Simulation summary

Crystal, Case, Method, Remark, "EB for H relative to H_i 1.8 Å into a-Si3N4 (EF at GaN midgap, EB > 0 bound) [eV]", "H passivation (binding) energy vs. interstitial H at 1.8 Å depth in amorphous Si3N4, EC − EF = 0 in GaN, positive if bound [eV]"
"N dangling bond + H, backed by two Si, near the interface of Si3N4 on polar GaN faces", "4.6 Å into the amorphous Si3N4 from interface 2, the N face, (000-1), of GaN against Si3N4", HSE06 hybrid DFT, one site in one model; a lower structure may be missing; not checked against measurements, 0.27, 0.27